Simulation summary

r²SCAN run on Mg3CdS4 (P-43m), gallium replacing cadmium, 1 in 8 (remark: doubtful: the moment doesn't fit the electron count, so bands are partly filled on this k-mesh) finished: net spin magnetic moment per cell = 0.756 Bohr magnetons, maximum local spin moment = 0.219 Bohr magnetons